Mg₅In (No. 155) by r2SCAN -> formation energy per atom -0.06 eV per atom
BaMo3Te3 (P63/m) by r2SCAN -> formation energy per atom -0.73 eV per atom
Ti₂CuN (No. 194) by r2SCAN -> formation energy per atom -0.99 eV per atom
KSrSb (No. 62) by r2SCAN -> formation energy per atom -0.99 eV per atom
LaCd3 (Fm-3m) by r2SCAN -> formation energy per atom -0.36 eV per atom
MoO₃·2H₂O (No. 4) by r2SCAN+rVV10 -> formation energy per atom -1.47 eV per atom [experimental value: H2MoO4(H2O) (yellow, P21/c): formation enthalpy = -325 kcal/mol (298 K)]
InGe2Cl6F (P-6m2) by rev-vdW-DF2 -> formation energy per atom -1.13 eV per atom
Li₄HfTiN₄ (No. 10) by r2SCAN -> formation energy per atom -1.28 eV per atom
TlOH (No. 62) by vdW-DF-cx -> formation energy per atom -0.81 eV per atom [experimental value: TlOH (phase not stated): formation enthalpy = -57.1 kcal/mol (298 K)]
Y₂Au₂In (No. 127) by r2SCAN -> formation energy per atom -0.91 eV per atom
CaSiAsBr₃ (No. 156) by r2SCAN+D3 -> formation energy per atom -1.30 eV per atom
GaSnSbO₆ (No. 8) by HSE06 -> formation energy per atom -1.57 eV per atom